- monoclinic HfO2 (P21/c), Mg on Hf's site next to Nb on Hf's site, charge -2, spin 1/2, about C1 symmetry, nucleus: Hf with 7 O at 1.99 to 2.28 Å, 3.38 Å from the atom with the most spin: r2SCAN on HSE06 geometries atomic spin population (Voronoi partitioning) 0.012 electrons
- 3C-SiC (F-43m), Zn on Si's site, 3C polytype, charge -1, spin 1/2, about C3v symmetry, nucleus: C with 4 Si at 1.87 to 1.90 Å, 6.35 Å from the atom with the most spin, mean of 3 alike: r2SCAN on HSE06 geometries atomic spin population (Voronoi partitioning) 0.013 electrons